Simulation summary

crystal & symmetry & system & theory & remark & result \\
\hline
ScCu4Ga & Cmmm & - & vdW-DF2 & - & electronic DOS in a window of about ±0.2 eV centered on the Fermi energy 0.504 states/eV per atom \\
AlCoRuMn & F$\bar{4}$3m, No. 216 & - & mBEEF & - & electronic DOS in a window of about ±0.2 eV centered on the Fermi energy 0.912 states/eV per atom; mean Fermi velocity ⟨v$_F$⟩ 1.307 10⁵ m/s; spin polarization near E$_F$ 88.30 %; max. atomic spin moment m$_s$ 2.898 μB \\
Rh$_3$W & P6$_3$/mmc, No. 194 & - & HSE06 & doubtful & electronic DOS in a window of about ±0.2 eV centered on the Fermi energy 0.556 states/eV per atom \\
LaEr2NC2 & P-3m1 & - & r²SCAN & - & electronic DOS in a window of about ±0.2 eV centered on the Fermi energy 0.683 states/eV per atom; spin polarization near E$_F$ -55.35 %; max. atomic spin moment m$_s$ 3.018 μB \\
AgV2Ga4 & I4/mmm & - & r²SCAN & - & electronic DOS in a window of about ±0.2 eV centered on the Fermi energy 0.489 states/eV per atom \\
Al$_5$N$_2$As$_3$ & Imm2, No. 44 & - & BEEF-vdW & - & electronic DOS in a window of about ±0.2 eV centered on the Fermi energy 0.052 states/eV per atom \\
γ2′-AuCd & - & - & HSE06 & - & electronic DOS in a window of about ±0.2 eV centered on the Fermi energy 0.262 states/eV per atom; mean Fermi velocity ⟨v$_F$⟩ 13.11 10⁵ m/s \\
ordered Ti$_2$Ga$_{0.5}$In$_{0.5}$ & P$\bar{6}$m2, No. 187 & - & r²SCAN & - & electronic DOS in a window of about ±0.2 eV centered on the Fermi energy 1.104 states/eV per atom \\
WMnMoAl & F-43m & on the lattice of WMnFeAl & SCAN & - & electronic DOS in a window of about ±0.2 eV centered on the Fermi energy 0.522 states/eV per atom; mean Fermi velocity ⟨v$_F$⟩ 3.853 10⁵ m/s; spin polarization near E$_F$ -67.61 %; max. atomic spin moment m$_s$ 1.662 μB \\
VReS3Se & P3m1 & - & vdW-DF-cx & - & electronic DOS in a window of about ±0.2 eV centered on the Fermi energy 0.896 states/eV per atom \\
Rh$_2$FeTa & P4/mmm, No. 123 & same cell size and shape as TaRuRh$_2$ & GGA-PBEsol & - & electronic DOS in a window of about ±0.2 eV centered on the Fermi energy 0.930 states/eV per atom; mean Fermi velocity ⟨v$_F$⟩ 3.430 10⁵ m/s; spin polarization near E$_F$ -3.32 %; max. atomic spin moment m$_s$ 2.010 μB \\
InCoSc$_2$ & P4/mmm, No. 123 & -1.5% biaxial strain in (100), no Poisson relaxation & GGA-PBEsol & - & electronic DOS in a window of about ±0.2 eV centered on the Fermi energy 0.519 states/eV per atom; mean Fermi velocity ⟨v$_F$⟩ 4.155 10⁵ m/s; spin polarization near E$_F$ 5.84 %; max. atomic spin moment m$_s$ 0.745 μB \\
PtLa$_2$Ba & R3m, No. 160 & same cell size and shape as BaLa$_2$Co & rev-vdW-DF2 & - & electronic DOS in a window of about ±0.2 eV centered on the Fermi energy 1.334 states/eV per atom; mean Fermi velocity ⟨v$_F$⟩ 1.983 10⁵ m/s \\
Mo$_4$RuNb & Cmm2, No. 35 & - & HSE06 & - & electronic DOS in a window of about ±0.2 eV centered on the Fermi energy 0.645 states/eV per atom \\
MnRh2Al3 & P4/mmm & -0.75% biaxial strain in the (001) plane & LDA (VWN) & - & electronic DOS in a window of about ±0.2 eV centered on the Fermi energy 0.352 states/eV per atom; spin polarization near E$_F$ -9.68 %; max. atomic spin moment m$_s$ 2.231 μB \\
PdCoGe$_4$ & R$\bar{3}$m, No. 166 & biaxially strained by -1% in the (0001) plane & r²SCAN & - & electronic DOS in a window of about ±0.2 eV centered on the Fermi energy 0.327 states/eV per atom; strain energy per atom 0.491 meV atom⁻¹; average in-plane stress (σ$_{xx}$ + σ$_{yy}$)/2 (tensile > 0) -0.017 GPa \\
AlHf$_4$C$_2$As & P$\bar{6}$m2, No. 187 & same cell size and shape as Hf$_4$SnC$_2$As & r²SCAN-L & - & electronic DOS in a window of about ±0.2 eV centered on the Fermi energy 0.411 states/eV per atom \\
CuZrY & P4/nmm, No. 129 & - & GGA-PBEsol & - & electronic DOS in a window of about ±0.2 eV centered on the Fermi energy 0.814 states/eV per atom; VRH shear modulus G 27.27 GPa; E$_{Hill}$ 73.33 GPa; second-order elastic constant C$_{11}$ 102.2 GPa; second-order elastic constant C$_{12}$ 53.78 GPa; second-order elastic constant C$_{13}$ 67.96 GPa \\
ThCr2Si2-type Co$_2$LaSi$_2$ & - & - & r²SCAN+rVV10 & - & electronic DOS in a window of about ±0.2 eV centered on the Fermi energy 0.588 states/eV per atom \\
Al$_4$NP$_2$Bi & P$\bar{4}$m2, No. 115 & same cell size and shape as Al$_4$NP$_2$Sb & GGA-PBEsol & - & electronic DOS in a window of about ±0.2 eV centered on the Fermi energy 0.137 states/eV per atom \\
AlRh & P4/mmm, No. 123 & - & AM05 & - & electronic DOS in a window of about ±0.2 eV centered on the Fermi energy 0.289 states/eV per atom; mean Fermi velocity ⟨v$_F$⟩ 5.167 10⁵ m/s; free-carrier plasma energy averaged over all directions 4.945 eV; unscreened plasma energy in the basal plane 4.923 eV; free-carrier plasma energy in the c direction 4.987 eV; (ρλ)_avg over directions 16.75 10⁻¹⁶ Ω m² \\
ZrNbCN & P21/m & - & WC & - & electronic DOS in a window of about ±0.2 eV centered on the Fermi energy 0.333 states/eV per atom \\
Zr$_3$SeTe$_5$ & P3m1, No. 156 & biaxially strained by +0.8% in the (0001) plane & rVV10 & - & electronic DOS in a window of about ±0.2 eV centered on the Fermi energy 0.291 states/eV per atom; strain energy per atom 0.873 meV atom⁻¹; average in-plane stress (σ$_{xx}$ + σ$_{yy}$)/2 (tensile > 0) 0.668 GPa \\
Ga$_2$Zn$_2$Pt$_2$Al & R$\bar{3}$m, No. 166 & - & r²SCAN & - & electronic DOS in a window of about ±0.2 eV centered on the Fermi energy 0.290 states/eV per atom \\